Calculated properties

Compound & Symmetry & System & Theory & Remark & Result \\
\hline
In$_2$Al$_2$NAs$_3$ & Amm2 & - & hybrid DFT (HSE06) & - & calculated band gap 0.00 eV \\
BaSr3O8 & Pmm2 & +3.38% shear strain between [001] and [100] & TASK & - & calculated smallest direct gap 4.410 eV \\
Mg2Cd2SSe3 & P3m1 & - & DFT (r2SCAN) & - & volume 26.6 Å³ per atom \\
Ni$_3$Co$_4$Pt$_3$ & P3m1 & - & DFT (LDA) & - & density of states within about 0.2 eV of the Fermi level 1.209 states/eV per atom; spin polarisation near the Fermi level -68.38 %; largest spin moment on one atom 1.785 μB \\
kesterite Cu$_2$ZnSnS$_4$ & - & - & hybrid DFT (HSE06) & - & calculated smallest direct gap 1.485 eV; hole mass (harmonic mean over directions) 0.435 m_e \\
MnFeSn & Pnma & -3.6% biaxial strain in the (001) plane & DFT (r2SCAN) & - & net magnetic moment 1.85 μB per atom \\
Nb2SSeTe2 & P3m1 & - & r²SCAN+SOC & doubtful: it includes the strain energy of another functional's geometry & formation energy -0.80 eV per atom \\
YZnSbO & P4/nmm & - & DFT (r2SCAN) & - & volume 19.5 Å³ per atom \\